Computed values

Q: What does ωB97M-V/SMD//B3LYP-D4 with no outer waters give for [GaF2(OH)(H2O)3] in water (octahedral coordination, spin singlet)?
A: The q_IAO(Ga) is 1.37 e, the average intrinsic atomic orbital (IAO) charge per F ligand is -0.68 e, the hydroxo ligand charge q(OH) from IAO population analysis is -0.58 e, the IAO group charge averaged over the water ligands is 0.19 e and the net atomic charge of the most positive H from IAO population analysis is 0.439 e.

Task: estimate the ωB97M-V/SMD//B3LYP-D4 with no outer waters result for Ga(C3H3NS)(H2O)5³⁺ (aq) (octahedral, singlet, ligand bound by 1 ring N; ligand, in any protonation state: thiazole).
Answer: q_IAO(Ga) 1.39 e, intrinsic atomic orbital charge on the thiazole ligand 0.35 e, IAO group charge averaged over the water ligands 0.25 e and net atomic charge of the most positive H from IAO population analysis 0.458 e